Simulation summary

Calculations on N-decorated O vacancy near the interface of amorphous HfO2 on amorphous InGaZn4O7 (0.9 Å deep in a-InGaZn4O7, measured from interface 2) with HISS (remark: one site in one model; shallow levels aren't counted; the defect moves or rebonds away from this site; includes a wider rearrangement of the stack; a more oxidized form may be more stable) yield a stable charge state q at E_F = E_V (amorphous InGaZn4O7) of 5 e.
Calculations on N-decorated O vacancy near the interface of amorphous Al2O3 on amorphous InGaZn4O7 (0.2 Å deep in a-Al2O3, measured from interface 1) with HISS (remark: one site in one model; shallow levels aren't counted; the passivant doesn't stay bonded at the defect; the defect moves or rebonds away from this site; includes a wider rearrangement of the stack; a more oxidized form may be more stable; a charge that is stable in HSE06 wasn't tried in r2SCAN) yield a stable charge state q at E_F = E_V (amorphous InGaZn4O7) of 5 e.